Computed values

We ran rev-vdW-DF2 on a layer of atomic N on the Si-terminated tetragonal WSi2(112) surface (N at a coverage of 4.8 × 10¹⁸ atoms m⁻²) (remark: this method missed its lab check on pure metals) and found that its per-N average adsorption energy relative to gaseous NH<sub>3</sub> minus 3/2 gaseous H<sub>2</sub>, negative if exothermic is -0.07 eV.
When an N-atom adlayer on ZrSi<sub>2</sub>(021) (Si-terminated) (axes c < a < b, 9.8 N atoms/nm²) is calculated with rev-vdW-DF2 (remark: this method missed its lab check on pure metals; the layer reconstructs the surface, and other reconstructions may be lower), the per-N average adsorption energy relative to gaseous NH<sub>3</sub> minus 3/2 gaseous H<sub>2</sub>, negative if exothermic is -0.13 eV.
When a layer of atomic N on the Mo/Si-terminated tetragonal MoSi2(110) surface (N at a coverage of 5.6 × 10¹⁸ atoms m⁻²) is calculated with rev-vdW-DF2 (remark: this method missed its lab check on pure metals), the per-N average adsorption energy relative to gaseous NH<sub>3</sub> minus 3/2 gaseous H<sub>2</sub>, negative if exothermic is 0.00 eV.
When a layer of atomic N on the Al-terminated Al3Ti(110) surface (5.7 N atoms/nm²) is calculated with rev-vdW-DF2 (remark: this method missed its lab check on pure metals), the per-N average adsorption energy relative to gaseous NH<sub>3</sub> minus 3/2 gaseous H<sub>2</sub>, negative if exothermic is -0.48 eV.